Simulation summary

We ran ωB97X-D3(BJ) on gaseous PtCl2(PMe3)⁻ (doublet, anion of: dichloro(trimethylphosphine)platinum) and found that its length of the shortest bond between central Pt and ligand Cl is 2.352 Å, its max. central atom-ligand distance d(Pt-Cl) is 2.474 Å, its Pt-P internuclear distance is 2.172 Å, its Cl-Pt-Cl bond angle is 107 °, its smallest ∠(Cl–Pt–P) is 87 ° and its maximum bond angle θ(Cl-Pt-P) is 166 °.